DFT results

NH₃* + Cl* → NH₂* + HCl* on Al/Cu-terminated θ-CuAl₂(101) by harmonic transition-state theory on RPBE//rev-vdW-DF2 -> common logarithm of the rate constant of the forward reaction in s⁻¹ per site, at 200 °C and unit coverages -0.2, common logarithm of the rate constant of the forward reaction in s⁻¹ per site, at 300 °C and unit coverages 2.1, common logarithm of the rate constant of the forward reaction in s⁻¹ per site, at 400 °C and unit coverages 3.8, log₁₀(k_−1/s⁻¹), reverse step, per site with θ = 1 for each reacting adsorbate, T = 300 °C 10.8
reaction SiH₃N(C(CH₃)(NCH₃))(CH₃)* → Me-amd* + SiH₃* on Ni/Si-terminated NiSi(010) (axes b < a < c), Me-amd: N,N'-dimethylacetamidinate by harmonic transition-state theory on rev-vdW-DF2 (remark: this method missed its lab check on barriers; it probably has a faster way to split) -> log10 k_fwd (s⁻¹) at 200 °C 8.7, log10 k_fwd (s⁻¹) at 300 °C 9.4, log10 k_fwd (s⁻¹) at 400 °C 9.9, base-10 logarithm of the reactive sticking coefficient at 300 °C 0.0
Al(C₂H₅)₃F* → Al(C₂H₅)₃* + F* on the Al-terminated D0₂₃ ZrAl₃(110) surface by harmonic transition-state theory on RPBE//rev-vdW-DF2 (remark: further bonds break past the saddle) -> log10 k_fwd (s⁻¹) at 200 °C 4.1, log10 k_fwd (s⁻¹) at 300 °C 5.7, log10 k_fwd (s⁻¹) at 400 °C 6.9, log₁₀(k_−1/s⁻¹), reverse step, per site with θ = 1 for each reacting adsorbate, T = 300 °C 9.7
Si₂H₆* → 2 SiH₃* on Cl-precovered Mo(321) (7.2 Cl/nm²), slab area 1.11 × 10⁻¹⁴ cm² per cell by harmonic transition-state theory on rev-vdW-DF2 (remark: this method missed its lab check on clean surfaces' barriers; the layer rearranges into a higher form than its reference, and a lower one may exist; an adsorbed state may be short-lived; it may split as it lands; only an estimate, as no saddle converged) -> log10 k_fwd (s⁻¹) at 200 °C 9.7, log10 k_fwd (s⁻¹) at 300 °C 10.2, log10 k_fwd (s⁻¹) at 400 °C 10.6
reaction IrCp(CO)2* → Ir(CO)2* + (Cp)* on Ir(211) precovered with 1.6 (Cp) per nm², slab area 1.82 × 10⁻¹⁴ cm² per cell by harmonic transition-state theory on r2SCAN+rVV10//rev-vdW-DF2 (remark: the same calculation in rev-vdW-DF2 missed its lab check on clean surfaces' barriers; no saddle, and the path may rise further; may be too fast, as any rise to the separated fragments isn't counted) -> log10 k_fwd (s⁻¹) at 200 °C 11.6, log10 k_fwd (s⁻¹) at 300 °C 11.9, log10 k_fwd (s⁻¹) at 400 °C 12.0, base-10 logarithm of the reaction probability per incident gas molecule at 300 °C, if not blocked by the layer 0.0
bond cleavage in CH₃OH* yielding CH₂OH* and H* on the (111) facet of Rh after preadsorption of 1.9 C5H4Et per nm², slab area 1.57 × 10⁻¹⁴ cm² per cell by harmonic transition-state theory on RPBE//rev-vdW-DF2 -> log10 k_fwd (s⁻¹) at 200 °C 0.4, log10 k_fwd (s⁻¹) at 300 °C 2.4, log10 k_fwd (s⁻¹) at 400 °C 3.8, log₁₀(k_−1/s⁻¹), reverse step, per site with θ = 1 for each reacting adsorbate, T = 300 °C 5.2, base-10 logarithm of the reaction probability per incident gas molecule at 300 °C, if not blocked by the layer -13.5
dmap dissociation from adsorbed AlH₂(dmap) on Al-terminated NiAl(100), dmap: 1-dimethylamino-2-propoxide by harmonic transition-state theory on RPBE//rev-vdW-DF2 (remark: only an estimate, as no saddle converged) -> log10 k_fwd (s⁻¹) at 200 °C -2.2, log10 k_fwd (s⁻¹) at 300 °C 0.6, log10 k_fwd (s⁻¹) at 400 °C 2.5, log₁₀(k_−1/s⁻¹), reverse step, per site with θ = 1 for each reacting adsorbate, T = 300 °C 2.9, base-10 logarithm of the reactive sticking coefficient at 300 °C -1.4
*H₂O → *OH + *H on Ru(0001) predosed with chlorine to 6.9 atoms nm⁻², slab area 1.02 × 10⁻¹⁴ cm² per cell by harmonic transition-state theory on optB88-vdW//rev-vdW-DF2 (remark: the same calculation in rev-vdW-DF2 missed its lab check on clean surfaces' barriers) -> log10 k_fwd (s⁻¹) at 200 °C 0.6, log10 k_fwd (s⁻¹) at 300 °C 2.9, log10 k_fwd (s⁻¹) at 400 °C 4.5, log₁₀(k_−1/s⁻¹), reverse step, per site with θ = 1 for each reacting adsorbate, T = 300 °C 7.9, base-10 logarithm of the reaction probability per incident gas molecule at 300 °C, if not blocked by the layer -7.6
reaction Si3H8* → SiH3SiHSiH3* + H* on Si-terminated IrSi(011) (axes b < a < c) precovered with 4.4 PF3 per nm², slab area 1.57 × 10⁻¹⁴ cm² per cell by harmonic transition-state theory on optB88-vdW//rev-vdW-DF2 (remark: the same calculation in rev-vdW-DF2 missed its lab check on clean surfaces' barriers) -> log10 k_fwd (s⁻¹) at 200 °C -3.9, log10 k_fwd (s⁻¹) at 300 °C -1.5, log10 k_fwd (s⁻¹) at 400 °C 0.2, base-10 logarithm of the reaction probability per incident gas molecule at 300 °C, if not blocked by the layer -13.5
the reaction SiH2F* → SiHF* + H* on Co/Si-terminated CoSi2(110) by harmonic transition-state theory on RPBE//rev-vdW-DF2 -> log10 k_fwd (s⁻¹) at 200 °C 12.1, log10 k_fwd (s⁻¹) at 300 °C 12.4, log10 k_fwd (s⁻¹) at 400 °C 12.7, log₁₀(k_−1/s⁻¹), reverse step, per site with θ = 1 for each reacting adsorbate, T = 300 °C 13.1
the reaction Ni(CH3C(O)CHC(CH2)O)* → Ni* + CH3C(O)CHC(CH2)O* on Al-terminated Ni2Al3(10-11) by harmonic transition-state theory on r2SCAN+rVV10//rev-vdW-DF2 (remark: the same calculation in rev-vdW-DF2 missed its lab check on barriers; the saddle is mainly another motion than the bond's breaking) -> log10 k_fwd (s⁻¹) at 200 °C 3.2, log10 k_fwd (s⁻¹) at 300 °C 5.1, log10 k_fwd (s⁻¹) at 400 °C 6.5, log₁₀(k_−1/s⁻¹), reverse step, per site with θ = 1 for each reacting adsorbate, T = 300 °C 0.2
the reaction CH3* → CH2* + H* on Si-terminated NiSi2(111) precovered with 3.5 CH3 per nm², 1.15 nm² cell by harmonic transition-state theory on RPBE//rev-vdW-DF2 -> log10 k_fwd (s⁻¹) at 200 °C -5.7, log10 k_fwd (s⁻¹) at 300 °C -2.5, log10 k_fwd (s⁻¹) at 400 °C -0.3, log₁₀(k_−1/s⁻¹), reverse step, per site with θ = 1 for each reacting adsorbate, T = 300 °C 5.8
Si₂Cl₆* → 2 SiCl₃* on Si-terminated TaSi₂(10-12) with 5.2 nm⁻² of preadsorbed I, slab area 1.53 × 10⁻¹⁴ cm² per cell by harmonic transition-state theory on r2SCAN+rVV10//rev-vdW-DF2 (remark: the same calculation in rev-vdW-DF2 missed its lab check on clean surfaces' barriers; only an estimate, as no saddle converged; may be too fast, as any rise to the separated fragments isn't counted) -> log10 k_fwd (s⁻¹) at 200 °C -12.7, log10 k_fwd (s⁻¹) at 300 °C -8.0, log10 k_fwd (s⁻¹) at 400 °C -4.7, base-10 logarithm of the reaction probability per incident gas molecule at 300 °C, if not blocked by the layer -20.1
reaction Mo(PF₃)₂* → Mo(PF₃)* + PF₃* on Mo/Si-terminated tetragonal MoSi₂(110) by harmonic transition-state theory on rev-vdW-DF2 (remark: this method missed its lab check on barriers; a ligand is bound by another atom than usual; no saddle was found on the path) -> log10 k_fwd (s⁻¹) at 200 °C 11.9, log10 k_fwd (s⁻¹) at 300 °C 12.2, log10 k_fwd (s⁻¹) at 400 °C 12.4, log₁₀(k_−1/s⁻¹), reverse step, per site with θ = 1 for each reacting adsorbate, T = 300 °C 9.5
SiH₃CH₃* → SiH₂CH₃* + H* on Si-terminated C54-TiSi₂(111) with 10.3 Cl/nm² preadsorbed, slab area 1.36 × 10⁻¹⁴ cm² per cell by harmonic transition-state theory on rev-vdW-DF2 (remark: this method missed its lab check on clean surfaces' barriers; the surface itself rearranges; the layer rearranges into a lower form than its reference; the layer has a lower arrangement that the search missed; the barrier may be too high, as the path starts above the reactants' lowest state; counts from the reactant's rearranged layer; the top may be too high, as its layer is in a higher form than the reactant's; may include a further rebuilding of the surface) -> log10 k_fwd (s⁻¹) at 200 °C -4.4, log10 k_fwd (s⁻¹) at 300 °C -1.7, log10 k_fwd (s⁻¹) at 400 °C 0.2
SiH₄* → SiH₃* + H* step on Co/Si-terminated CoSi(100) carrying 1.3 preadsorbed N,N'-diisopropylacetamidinate (iPr-amd) ligands per nm², 1.56 nm² cell, iPr-amd: N,N'-diisopropylacetamidinate by harmonic transition-state theory on rev-vdW-DF2 (remark: this method missed its lab check on clean surfaces' barriers; it may split as it lands; the saddle has no imaginary mode on a rigid slab; the saddle is mainly another motion than the bond's breaking) -> log10 k_fwd (s⁻¹) at 200 °C 12.2, log10 k_fwd (s⁻¹) at 300 °C 12.2, log10 k_fwd (s⁻¹) at 400 °C 12.3
CH₂NC* → CHNC* + H* on Al/Ru-terminated RuAl(110) by harmonic transition-state theory on r2SCAN+rVV10//rev-vdW-DF2 (remark: the same calculation in rev-vdW-DF2 missed its lab check on barriers; the barrier may be far too high, as the path may not begin at the reactant's lowest pose; the slab's lower magnetic state isn't used) -> log10 k_fwd (s⁻¹) at 200 °C 8.7, log10 k_fwd (s⁻¹) at 300 °C 9.3, log10 k_fwd (s⁻¹) at 400 °C 9.7, log₁₀(k_−1/s⁻¹), reverse step, per site with θ = 1 for each reacting adsorbate, T = 300 °C 6.5
Ta(CH₃)₂(NH)Cl* → Ta(CH₃)₂Cl* + NH* on the N-terminated ε-TaN(10-11) surface by harmonic transition-state theory on rev-vdW-DF2 (remark: this method missed its lab check on barriers) -> log10 k_fwd (s⁻¹) at 200 °C 4.9, log10 k_fwd (s⁻¹) at 300 °C 6.2, log10 k_fwd (s⁻¹) at 400 °C 7.2, log₁₀(k_−1/s⁻¹), reverse step, per site with θ = 1 for each reacting adsorbate, T = 300 °C 7.8
Hf(NH₂)Br₃* → HfBr₃* + NH₂* on Hf/N-terminated HfN(100) by harmonic transition-state theory on rev-vdW-DF2 (remark: this method missed its lab check on barriers) -> log10 k_fwd (s⁻¹) at 200 °C -2.9, log10 k_fwd (s⁻¹) at 300 °C -0.1, log10 k_fwd (s⁻¹) at 400 °C 1.8, log₁₀(k_−1/s⁻¹), reverse step, per site with θ = 1 for each reacting adsorbate, T = 300 °C 11.7
elementary step BH₂N(C(CH₃)(NCH(CH₃)₂))(CH(CH₃)₂)* → BH₂* + iPr-AMD* over Co(0001), iPr-amd: N,N'-diisopropylacetamidinate by harmonic transition-state theory on rev-vdW-DF2 (remark: this method missed its lab check on barriers; a lower, chelated state may have been missed) -> log10 k_fwd (s⁻¹) at 200 °C 3.2, log10 k_fwd (s⁻¹) at 300 °C 5.0, log10 k_fwd (s⁻¹) at 400 °C 6.3
N₂* cracking to 2 atomic N* on a Ti₅Si₃(0001) slab with an Si/Ti mixed termination by harmonic transition-state theory on rev-vdW-DF2 (remark: this method missed its lab check on barriers; the program warned about an electronic state) -> log10 k_fwd (s⁻¹) at 200 °C 5.9, log10 k_fwd (s⁻¹) at 300 °C 7.2, log10 k_fwd (s⁻¹) at 400 °C 8.1, base-10 logarithm of the reactive sticking coefficient at 300 °C 0.0
Ti(CH₃)Cl₃* scission to Ti(CH₂)Cl₃* + H* on Al-terminated Al₃Ti (110) precovered by 17.1 H nm⁻², slab area 1.4 × 10⁻¹⁴ cm² per cell by harmonic transition-state theory on r2SCAN+rVV10//rev-vdW-DF2 (remark: the same calculation in rev-vdW-DF2 missed its lab check on clean surfaces' barriers; the search may have missed a lower arrangement of the layer; a lower path may have been missed; may be too fast, as any rise to the separated fragments isn't counted) -> log10 k_fwd (s⁻¹) at 200 °C 0.6, log10 k_fwd (s⁻¹) at 300 °C 2.6, log10 k_fwd (s⁻¹) at 400 °C 4.0